Simulation summary

PdPtS2 [I4122] by HSE03 (remark: doubtful: it includes the strain energy of another functional's geometry) → excess enthalpy over a mechanical mixture of P42/mmc PtS and P42/mmc PdS -0.351 meV atom⁻¹